Calculated properties

F⁻ + TaHF⁺ ion-pair channel of gas-phase TaHF2 under electron impact; B2GP-PLYP-D3(BJ)//ωB97X-D3(BJ) (remark: not checked against measurements; a ground state's spin is unsure); thermochemical threshold energy at 0 K: 11.11 eV